orthorhombic Ta-Nb-Ni-Ir compound TaNbNi$_{4}$Ir$_{2}$ (No. 38); r2SCAN meta-GGA; energy of formation: -0.45 eV/atom
orthorhombic lutetium silver selenide LuAgSe$_{2}$ (No. 19); r²SCAN+D4; energy of formation: -1.35 eV/atom
monoclinic promethium lutetium oxide PmLuO$_{3}$ (No. 8); DFT (PBEsol); energy of formation: -3.49 eV/atom
orthorhombic Y-Ga compound Y$_{2}$Ga$_{3}$ (No. 43); DFT (PBE); energy of formation: -0.65 eV/atom
hexagonal thallium tantalum sulfide TlTaS$_{3}$ (No. 186); r2SCAN meta-GGA; energy of formation: -0.90 eV/atom
MgRh2Zn (Fm-3m); r2SCAN meta-GGA; energy of formation: -0.45 eV/atom
monoclinic sodium lanthanum niobium oxide NaLa$_{2}$NbO$_{6}$ (No. 14); HSE06 hybrid DFT; energy of formation: -3.11 eV/atom
monoclinic chromium vanadium oxide CrV$_{2}$O$_{7}$ (No. 12); r2SCAN meta-GGA; energy of formation: -2.36 eV/atom
tetragonal Sc-Ta-Os-Cu compound Sc$_{3}$TaOs$_{2}$Cu (No. 107); r2SCAN meta-GGA; energy of formation: -0.41 eV/atom
hexagonal Lu-Pt-Sn compound LuPt$_{2}$Sn$_{2}$ (No. 194); r2SCAN meta-GGA; energy of formation: -0.90 eV/atom
Li3RbS4Ti (R3m); r²SCANh; energy of formation: -1.57 eV/atom
NaHF(BF4) (C2); r2SCAN meta-GGA; energy of formation: -2.76 eV/atom
orthorhombic rubidium sodium beryllium fluoride RbNaBe$_{2}$F$_{6}$ (No. 71); r2SCAN meta-GGA; energy of formation: -3.33 eV/atom
cubic BNi$_{3}$Sb (No. 221); r2SCAN meta-GGA; energy of formation: -0.02 eV/atom
Rb2Zn3S4 (Ibam); r²SCAN+rVV10; energy of formation: -1.16 eV/atom
orthorhombic strontium bismuth iron oxide Sr$_{3}$Bi$_{2}$Fe$_{2}$O$_{9}$ (No. 42); r2SCAN meta-GGA; energy of formation: -2.09 eV/atom
tetragonal Rh-Zn compound RhZn$_{3}$ (No. 139), no spin; r2SCAN meta-GGA; energy of formation: -0.36 eV/atom
rhombohedral holmium iridium boride Ho$_{2}$Ir$_{5}$B$_{2}$ (No. 166); DFT (PBE); energy of formation: -0.75 eV/atom
tetragonal barium palladium phosphide BaPd$_{2}$P$_{2}$ (No. 123); r2SCAN meta-GGA; energy of formation: -0.90 eV/atom
monoclinic tantalum platinum silicide TaPtSi (No. 11); DFT (PBE); energy of formation: -0.68 eV/atom
Mg3Ag (Fm-3m); r2SCAN meta-GGA; energy of formation: -0.08 eV/atom
Lu3Mn2CoSi3 (P4/nmm); r2SCAN meta-GGA; energy of formation: -0.66 eV/atom
tetragonal potassium tetraperoxoniobate (K$_{3}$Nb(O$_{2}$)$_{4}$) (No. 121); r²SCAN+rVV10; energy of formation: -1.58 eV/atom
monoclinic lithium gadolinium copper iodide LiGdCuI$_{5}$ (No. 9); r2SCAN meta-GGA; energy of formation: -1.18 eV/atom
hexagonal BeCN$_{2}$ (No. 194); r²SCAN+rVV10; energy of formation: -0.32 eV/atom
ErIr2Si (Pnma); DFT (PBE); energy of formation: -0.89 eV/atom
tetragonal FGa$_{2}$La$_{2}$O$_{7}$V (No. 100); r²SCAN+U; energy of formation: -2.80 eV/atom
orthorhombic molybdenum(VI) oxide (MoO$_{3}$) (No. 40); r²SCAN+rVV10; energy of formation: -2.06 eV/atom; vs expt.: MoO3 (orthorhombic MoO3 type, Pnma): formation enthalpy -180.3 kcal/mol (298 K)
perovskite yttrium chromite; PBE+U; energy of formation: -3.14 eV/atom
rhombohedral cobalt aluminum chromium oxide Co$_{3}$Al$_{3}$Cr$_{2}$O$_{12}$ (No. 146); r²SCAN+U; energy of formation: -2.29 eV/atom
rhombohedral zinc platinum oxide ZnPtO$_{3}$ (No. 161); vdW-DF-cx; energy of formation: -0.91 eV/atom
monoclinic sodium disilicate (Na$_{2}$Si$_{2}$O$_{5}$) (No. 5); HSE06 hybrid DFT; energy of formation: -2.56 eV/atom; vs expt.: Na2Si2O5 (SOL-A): formation enthalpy -590.36 kcal/mol (298 K)